{"formula": "PbH3Br", "sg": "Cmc21", "xc": "rVV10", "enthalpy of formation [eV atom⁻¹]": 0.13}
{"formula": "Sr2Ag2Bi2Se3S3", "sg": "Pm", "xc": "r2SCAN", "average volume per atom [Å3/atom]": 26.2}
{"formula": "Y2AgCd", "sg": "P4/mmm", "case": "+2.4% biaxial strain in the (001) plane", "xc": "MACE-MPA-0 (machine-learned potential)", "elastic strain energy [meV/atom]": 6.574, "half-trace of the in-plane stress tensor (compression negative) [GPa]": 1.759}
{"formula": "NaCaPbNbO6", "sg": "F-43m", "xc": "HSE06", "theoretical E_g^dir [eV]": 3.700}
{"formula": "Ag2GeS2Te", "sg": "Imm2", "xc": "HSE06", "theoretical E_g^dir [eV]": 1.047}
{"formula": "CaSnCl6", "sg": "R-3", "case": "on the lattice of CaTiCl6", "xc": "LDA", "Voigt–Reuss–Hill shear modulus [GPa]": 19.10, "E_Hill [GPa]": 51.18, "c11 [GPa]": 82.41, "c12 [GPa]": 42.22, "c13 [GPa]": 40.38}
{"formula": "arsenopyrite-type rhodium diantimonide", "case": "uniaxial ε_[100] = +2.4%, ε_⊥ = 0", "xc": "r2SCAN", "avg. NN distance r_NN [Å]": 2.641, "shortest Sb–neighbor distance in the first coordination shell [Å]": 2.613, "distance from Sb to its farthest first-shell neighbor [Å]": 2.902}
{"formula": "bismuth niobate", "sg": "I4_1/a", "case": "lattice parameters set to BiVO4 values", "xc": "r²SCANh", "theoretical electronic band gap [eV]": 3.90, "expt.": "unstrained BiNbO4 (phase not stated): band gap 2.6 eV"}